{"compound": "α-cristobalite SiO₂(101) with a single-silanol surface concentration of 4.9 × 10¹⁴ cm⁻²", "system": "reaction Zr-O-H* + SiMe3(NMe2) → Zr-O-SiMe3* + HNMe2 (next cycle's ligand exchange; following O-H* + ZrCl4 → O-ZrCl3* + HCl and then O-ZrCl3* + H2O → O-ZrCl2(OH)* + HCl and then O-ZrCl2(OH)* + H2O → O-ZrCl(OH)2* + HCl and then O-ZrCl(OH)2* + H2O → O-Zr(OH)3* + HCl; the grafted Zr is bonded to one O and one OH of the surface), 1.63 nm² cell", "method": "HSE06-D3(BJ)//r²SCAN+rVV10", "remark": "not checked against measurements", "adsorption energy before reaction (negative if bound) [eV]": -0.86, "reaction energy (from the separated reactants to the separated products) [eV]": -1.02, "reaction energy (from the separated reactants to the separated products, at the best site found) [eV]": -1.13, "reaction energy (from the separated reactants to the adsorbed products, before desorption) [eV]": -1.38, "desorption energy of the gaseous product [eV]": 0.36}